Simulation summary

According to harmonic transition-state theory on optB88-vdW//rev-vdW-DF2, the elementary step Al(N(CH3)2)3* + Ta(CH3)3Cl2* → Al(N(CH3)2)3Cl* + Ta(CH3)3Cl* over Al3Ta(110) with Al termination (remark: the same calculation in rev-vdW-DF2 missed its lab check on barriers) has a lg(k_rev/s⁻¹) at 300 °C, site-normalised, unit coverages of -3.0.
At the r²SCAN with semicore states level, an O atom (bonded to 4 Zn at 1.98 to 2.02 Å) in amorphous In-Zn mixed oxide with a molar In-to-Zn ratio of 1:3 (undefected host, quenched structure no. 1) (remark: such values missed their lab check; a learned potential made the glass) shows a NQCC C_Q for ¹⁷O of -2.32 MHz.
According to rev-vdW-DF2, pseudomorphic Mo on bare MgO(100) (remark: the same calculation in r2SCAN+rVV10 missed its lab check on wetting) has a formation energy per atom of monolayer 1 relative to the unstrained bulk metal (negative = wetting) of 2.97 eV, a layer 2 addition energy per atom, relative to the equilibrium bulk metal of -0.19 eV, a layer 3 addition energy per atom, relative to the equilibrium bulk metal of 0.36 eV, a change in surface energy on adding the first monolayer, relative to the bulk metal of 5.41 J m-2 and an Eb per atom at 1 ML vs. free atoms (positive = bound) of 3.79 eV.
At the DFT (r2SCAN) level, the strontium–carbon complex (SrHf–CO) in monoclinic HfO2 in P21/c, #14 (charge +4, at a 3-fold site of O, C1 symmetry, local vibrational mode: the highest of 4, mainly a stretch of O-C) (remark: its lab check passed, but had no case like this) shows a harmonic isotope shift ν(¹³C) − ν(¹²C) for substitution of the defect C atom of -43.0 cm⁻¹ and a ¹⁶O → ¹⁸O isotope shift of the harmonic frequency for an O atom 1.28 Å from the defect C atom of -13.2 cm⁻¹.